Q: What does LAK on r²SCAN geometries give for an In atom (neighbours O at 2.08, 2.15, 2.25 and 2.30 Å; nearest metal Zn at 2.91 Å; 3.59 Å from the defect) with the most spin in its sphere at an O vacancy holding one H (charge 0; as H on metal; the missing O was bonded to 2 In and 1 Ga; nearest metals Ga at 1.7 Å, In at 2.6 Å, Ga at 2.9 Å, Zn at 3.2 Å and Ga at 3.5 Å) in amorphous InGaZnO4 of low density (5.53 g/cm³) (remark: not checked against measurements; a learned potential made the glass; it may ionize in a larger cell; the isotropic part lacks core polarization; this form is never the stable one in HSE06)?
A: The isotropic hyperfine constant A_iso of ¹¹⁵In is 4965 MHz, the weakest principal hyperfine coupling to the indium-115 nucleus is 4905 MHz, the ¹¹⁵In HFCC (intermediate-magnitude principal component) is 4908 MHz and the A_max(¹¹⁵In) (hyperfine principal value of largest magnitude) is 5082 MHz.

Task: estimate the LAK on r²SCAN geometries result for an In atom (neighbours O at 2.02, 2.06, 2.07 and 2.19 Å; nearest metal In at 3.14 Å; 4.83 Å from the defect) at an O vacancy (charge +1; the missing O was bonded to 1 In, 1 Ga and 1 Zn; nearest metals In at 1.5 Å, Zn at 2.1 Å, Zn at 2.8 Å, Ga at 3.2 Å and Ga at 3.4 Å) in amorphous In-Ga-Zn oxide (In:Ga:Zn = 4:2:3) (remark: not checked against measurements; a learned potential made the glass; the isotropic part lacks core polarization; this form is never the stable one in HSE06).
Answer: isotropic hyperfine constant A_iso of ¹¹⁵In 111 MHz, weakest principal hyperfine coupling to the indium-115 nucleus 107 MHz, ¹¹⁵In HFCC (intermediate-magnitude principal component) 107 MHz and A_max(¹¹⁵In) (hyperfine principal value of largest magnitude) 119 MHz

Q: What does r²SCAN give for an In atom (neighbours O at 2.05, 2.09, 2.11, 2.14 and 2.18 Å; nearest metal Zn at 3.03 Å; 4.65 Å from the defect) at an O vacancy (charge +1; the missing O was bonded to 1 In and 2 Ga; nearest metals Ga at 1.8 Å, Ga at 1.8 Å, In at 2.3 Å, Zn at 3.1 Å and Ga at 3.4 Å) in a-In–Ga–Zn–O with cation ratio In:Ga:Zn = 1:1:2 (remark: not checked against measurements; a learned potential made the glass; this method's Ga and In couplings were 30 to 70% too small in two measured radicals; the isotropic part lacks core polarization; this form is never the stable one in HSE06)?
A: The isotropic hyperfine constant A_iso of ¹¹⁵In is 72.5 MHz, the weakest principal hyperfine coupling to the indium-115 nucleus is 68.1 MHz, the ¹¹⁵In HFCC (intermediate-magnitude principal component) is 69.4 MHz and the A_max(¹¹⁵In) (hyperfine principal value of largest magnitude) is 79.8 MHz.

Task: estimate the HSE06 on r²SCAN geometries result for the metal with the most spin at an O vacancy holding one H (charge 0; with one electron trapped on metals) in amorphous In-Ga-Zn oxide (In:Ga:Zn = 1:2:1) (remark: not checked against measurements; a learned potential made the glass; this method's Ga and In couplings were 30 to 70% too small in two measured radicals; the isotropic part lacks core polarization; such forms are almost never the stable ones; some sites may ionize in a larger cell).
Answer: isotropic ¹¹⁵In hyperfine coupling (mean over 8 sites where that is In) 5046 MHz, A_iso(¹¹⁵In) (min. of 8 sites where that metal is In) 2311 MHz, ¹¹⁵In isotropic hyperfine constant A_iso (highest of the 8 sites at which that atom is In) 8398 MHz, scatter (1σ) of the isotropic ¹¹⁵In hyperfine coupling (over 8 sites where that is In) 2559 MHz, isotropic ⁶⁹Ga hyperfine coupling (mean over 5 sites where that is Ga) 1554 MHz and isotropic ⁶⁹Ga hyperfine coupling (lowest of 5 sites where that is Ga) 1061 MHz

Q: What does HSE06 on r²SCAN geometries give for an In atom (neighbours O at 2.16, 2.20, 2.21 and 2.21 Å; nearest metal Zn at 3.07 Å; 1.97 Å from the defect) with the most spin in its sphere at an O vacancy (charge +1; the missing O was bonded to 3 In and 1 Zn; nearest metals In at 2.0 Å, Zn at 2.1 Å, In at 2.2 Å, In at 2.6 Å and Zn at 3.6 Å) in a-In–Ga–Zn–O with cation ratio In:Ga:Zn = 2:1:2 (remark: not checked against measurements; a learned potential made the glass; this method's Ga and In couplings were 30 to 70% too small in two measured radicals; the isotropic part lacks core polarization; this form is never the stable one in HSE06)?
A: The isotropic hyperfine constant A_iso of ¹¹⁵In is 3755 MHz, the weakest principal hyperfine coupling to the indium-115 nucleus is 3661 MHz, the ¹¹⁵In HFCC (intermediate-magnitude principal component) is 3663 MHz and the A_max(¹¹⁵In) (hyperfine principal value of largest magnitude) is 3942 MHz.

Q: What does r²SCAN give for an In atom (neighbours O at 2.02, 2.15, 2.18, 2.18, 2.24 and 2.25 Å; nearest metal In at 3.13 Å; 5.2 Å from the defect) at an O vacancy holding one H (charge 0; as H on metal; the missing O was bonded to 3 Ga; nearest metals Ga at 1.8 Å, In at 2.0 Å, Ga at 2.7 Å, Ga at 3.3 Å and Ga at 3.4 Å) in amorphous In-Ga oxide (In:Ga = 1:1) (remark: not checked against measurements; a learned potential made the glass; this method's Ga and In couplings were 30 to 70% too small in two measured radicals; the isotropic part lacks core polarization; this form is never the stable one in HSE06)?
A: The isotropic hyperfine constant A_iso of ¹¹⁵In is 53.9 MHz, the weakest principal hyperfine coupling to the indium-115 nucleus is 51.5 MHz, the ¹¹⁵In HFCC (intermediate-magnitude principal component) is 51.7 MHz and the A_max(¹¹⁵In) (hyperfine principal value of largest magnitude) is 58.4 MHz.

Q: What does r²SCAN give for an In atom (neighbours O at 2.08, 2.14, 2.17, 2.21, 2.27 and 2.31 Å; nearest metal In at 3.21 Å; 4.69 Å from the defect) at an O vacancy (charge +1; the missing O was bonded to 4 In; nearest metals In at 2.2 Å, In at 2.2 Å, In at 2.3 Å, In at 2.3 Å and In at 3.4 Å) in amorphous In-Ga-Zn oxide (In:Ga:Zn = 10:1:1) (remark: not checked against measurements; a learned potential made the glass; it may ionize in a larger cell; this method's Ga and In couplings were 30 to 70% too small in two measured radicals; the isotropic part lacks core polarization; this form is never the stable one in HSE06)?
A: The isotropic hyperfine constant A_iso of ¹¹⁵In is 170 MHz, the weakest principal hyperfine coupling to the indium-115 nucleus is 167 MHz, the ¹¹⁵In HFCC (intermediate-magnitude principal component) is 167 MHz and the A_max(¹¹⁵In) (hyperfine principal value of largest magnitude) is 176 MHz.

Task: estimate the r²SCAN result for an In atom (neighbours O at 2.07, 2.12, 2.24, 2.25, 2.28 and 2.34 Å; nearest metal Zn at 3.00 Å; 3.44 Å from the defect) at interstitial H (charge 0; as H on metal; nearest metals Zn at 1.7 Å, Zn at 1.7 Å, Zn at 2.6 Å, Zn at 2.8 Å and Zn at 3.1 Å) in a-In–Ga–Zn–O with cation ratio In:Ga:Zn = 2:1:3 (remark: a learned potential made the glass; this method's Ga and In couplings were 30 to 70% too small in two measured radicals; the isotropic part lacks core polarization; this form is never the stable one in HSE06).
Answer: isotropic hyperfine constant A_iso of ¹¹⁵In -31.7 MHz, weakest principal hyperfine coupling to the indium-115 nucleus -30.9 MHz, ¹¹⁵In HFCC (intermediate-magnitude principal component) -31.8 MHz and A_max(¹¹⁵In) (hyperfine principal value of largest magnitude) -32.4 MHz

Task: estimate the r²SCAN result for an In atom (neighbours O at 2.09, 2.10, 2.12, 2.16 and 2.24 Å; nearest metal In at 3.16 Å; 5.02 Å from the defect) at an O vacancy holding one H (charge 0; as H on metal; the missing O was bonded to 2 In and 1 Ga; nearest metals In at 1.9 Å, In at 2.0 Å, Ga at 2.7 Å, In at 3.4 Å and In at 3.6 Å) in amorphous ternary oxide containing indium and gallium in a mole ratio of 2 to 1 (remark: not checked against measurements; a learned potential made the glass; it may ionize in a larger cell; this method's Ga and In couplings were 30 to 70% too small in two measured radicals; the isotropic part lacks core polarization; this form is never the stable one in HSE06).
Answer: isotropic hyperfine constant A_iso of ¹¹⁵In 128 MHz, weakest principal hyperfine coupling to the indium-115 nucleus 124 MHz, ¹¹⁵In HFCC (intermediate-magnitude principal component) 125 MHz and A_max(¹¹⁵In) (hyperfine principal value of largest magnitude) 135 MHz

Q: What does LAK on r²SCAN geometries give for an In atom (neighbours O at 2.10, 2.14, 2.18, 2.19 and 2.28 Å; nearest metal Ga at 2.97 Å; 5.08 Å from the defect) at an O vacancy (charge +1; the missing O was bonded to 1 In and 2 Ga; nearest metals In at 1.6 Å, Ga at 2.6 Å, Ga at 3.1 Å, Zn at 3.3 Å and Ga at 3.4 Å) in a-In–Ga–Zn–O with cation ratio In:Ga:Zn = 1:4:1 (remark: not checked against measurements; a learned potential made the glass; the isotropic part lacks core polarization; this form is never the stable one in HSE06)?
A: The isotropic hyperfine constant A_iso of ¹¹⁵In is 48.3 MHz, the weakest principal hyperfine coupling to the indium-115 nucleus is 47.8 MHz, the ¹¹⁵In HFCC (intermediate-magnitude principal component) is 48.1 MHz and the A_max(¹¹⁵In) (hyperfine principal value of largest magnitude) is 49.0 MHz.

Task: estimate the LAK on r²SCAN geometries result for an In atom (neighbours O at 2.05, 2.09, 2.15, 2.22 and 2.23 Å; nearest metal In at 3.13 Å; 3.96 Å from the defect) at an O vacancy (charge +1; the missing O was bonded to 2 In and 1 Zn; nearest metals In at 1.6 Å, Zn at 2.1 Å, In at 2.5 Å, In at 2.6 Å and Zn at 2.7 Å) in amorphous In-Zn oxide (In:Zn = 5:1) (remark: not checked against measurements; a learned potential made the glass; it may ionize in a larger cell; the isotropic part lacks core polarization; this form is never the stable one in HSE06).
Answer: isotropic hyperfine constant A_iso of ¹¹⁵In 79.0 MHz, weakest principal hyperfine coupling to the indium-115 nucleus 76.0 MHz, ¹¹⁵In HFCC (intermediate-magnitude principal component) 77.0 MHz and A_max(¹¹⁵In) (hyperfine principal value of largest magnitude) 84.0 MHz

Task: estimate the r²SCAN result for an In atom (neighbours O at 2.05, 2.07, 2.15 and 2.18 Å; nearest metal In at 3.14 Å; 5.0 Å from the defect) at an O vacancy holding one H (charge 0; as H on metal; the missing O was bonded to 1 In and 2 Zn; nearest metals Zn at 1.8 Å, Zn at 2.0 Å, In at 2.1 Å, In at 3.2 Å and Zn at 3.3 Å) in amorphous ternary oxide containing indium and zinc in a mole ratio of 1 to 2 (remark: not checked against measurements; a learned potential made the glass; it may ionize in a larger cell; this method's Ga and In couplings were 30 to 70% too small in two measured radicals; the isotropic part lacks core polarization; this form is never the stable one in HSE06).
Answer: isotropic hyperfine constant A_iso of ¹¹⁵In 1359 MHz, weakest principal hyperfine coupling to the indium-115 nucleus 1310 MHz, ¹¹⁵In HFCC (intermediate-magnitude principal component) 1318 MHz and A_max(¹¹⁵In) (hyperfine principal value of largest magnitude) 1447 MHz

Q: What does HSE06 on r²SCAN geometries give for an In atom (neighbours O at 2.06, 2.07, 2.07, 2.24 and 2.36 Å; nearest metal Ga at 3.05 Å; 3.46 Å from the defect) at an O vacancy (charge +1; the missing O was bonded to 1 In, 1 Ga and 1 Zn; nearest metals Ga at 1.7 Å, Zn at 2.0 Å, In at 2.5 Å, Ga at 3.1 Å and In at 3.5 Å) in amorphous In-Ga-Zn oxide (In:Ga:Zn = 1:3:2) (remark: not checked against measurements; a learned potential made the glass; this method's Ga and In couplings were 30 to 70% too small in two measured radicals; the isotropic part lacks core polarization; this form is never the stable one in HSE06)?
A: The isotropic hyperfine constant A_iso of ¹¹⁵In is -21.7 MHz, the weakest principal hyperfine coupling to the indium-115 nucleus is -19.9 MHz, the ¹¹⁵In HFCC (intermediate-magnitude principal component) is -22.5 MHz and the A_max(¹¹⁵In) (hyperfine principal value of largest magnitude) is -22.9 MHz.